Calculations on O2 on Pt(111) in the presence of 1/2 ML of O adatoms with the mean of r2SCAN and BEEF-vdW yield an O2 dissociation barrier of 1.42 eV, an energy change on dissociative chemisorption of O2 of 0.58 eV and a φ of the starting surface before O2 is added of 6.11 eV.